Computed values

Compound, Symmetry, Method, Result
ZnMnZrS4, Imma, r2SCAN, mean Bader basin volume V_Bader of Zn 13.7 Å3; mean Bader basin volume V_Bader of Mn 11.2 Å3; mean Bader basin volume V_Bader of Zr 12.4 Å3; mean Bader basin volume V_Bader of S 26.4 Å3
Hf2TiNi3PdAs4, Pm, r2SCAN, resistivity–mean free path product along the worst axis 394 ×10⁻¹⁶ Ω m²